Within DFT-r2SCAN, Ra5Al5Pb in P-6m2, #187 is found to have a number of electrons in occupied 3p states per Al atom of 2.7, a centre of gravity of the occupied Al 3p states with respect to the Fermi energy of -2.37 eV, a number of electrons in occupied 6s states per Pb atom of 1.8, a centre of gravity of the occupied Pb 6s states with respect to the Fermi energy of -7.99 eV, a number of electrons in occupied 6p states per Pb atom of 4.2 and a centre of gravity of the occupied Pb 6p states with respect to the Fermi energy of -1.18 eV.